When a zero-bias MIM junction of FE Hf$_{0.5}$Zr$_{0.5}$O$_2$(111) (Pca2_1) with Ru(0001) on both sides (6 cation planes thick, ordered alloy, hcp Ru strained to fit the film, abrupt single-domain model, polarization counted from cubic fluorite, with 1/2 O added and 1/2 H added for each outermost cation at its top interface, polarized away from the top interface, planes counted from the interface that the polarization points away from) is calculated with r²SCAN+rVV10 (remark: not checked against measurements), the g(E$_F$) for cation layer 1 is 0.014 per eV per cation, the g(E$_F$) for cation layer 2 is 0.00069 per eV per cation, the g(E$_F$) for cation layer 3 is 5.9e-05 per eV per cation, the g(E$_F$) for cation layer 4 is 0.00030 per eV per cation, the g(E$_F$) for cation layer 5 is 0.0057 per eV per cation and the g(E$_F$) for cation layer 6 is 0.12 per eV per cation.
We ran ωB97M-V/SMD//B3LYP-D4 on Ge–Si bond oxidation in GeHF$_2$-SiH$_3$ (SiGe model cluster) by aqueous HO$_2$⁻ (3 further explicit waters, etchant at 1 mol/L, multistep oxidation) (remark: this method missed its lab check) and found that its electronic energy of the pre-reaction complex with respect to the separated reactants is -42.4 kJ/mol, its E$_{el}$(INT1, adduct) − E$_{el}$(separated reactants) is -94.3 kJ/mol, its electronic energy of the second transition state relative to the separated reactants (Si-O forms, Ge-Si breaks and Ge-O breaks) is -46.0 kJ/mol, its electronic energy of the second intermediate relative to the separated reactants (with the bond broken and nothing in its place) is -123.4 kJ/mol, its electronic energy of the third transition state relative to the separated reactants (Ge-O forms and O-O breaks) is -62.4 kJ/mol and its ΔE$_{elec}$ of the product complex vs. separated reactants is -579.6 kJ/mol.